Calculated properties

1. Ga$_3$Co$_4$Mn (Pmmm), +1.6% (100) biaxial strain: PBEsol+DMFT maximum long-time d-shell magnetic moment in the paramagnetic phase 3.400 μB, max. d-shell μ$_{inst}$ 3.591 μB
2. Zn$_2$MgO$_3$ (P3m1), uniaxially strained by +1.2% along [11-20]: r2SCAN+D3(BJ) volume per atom 12 Å³ per atom
3. PtNi$_2$Ti (P4/mmm), +3% (001) biaxial strain: GGA-PBEsol (remark: doubtful: the average over energy may be far from the value at the Fermi level itself, and can even change the other way) density of electronic states g(E) within roughly 0.2 eV on either side of the Fermi level 0.597 states/eV per atom
4. CuBiO$_2$ (R-3m): r²SCAN volume per atom 17 Å³ per atom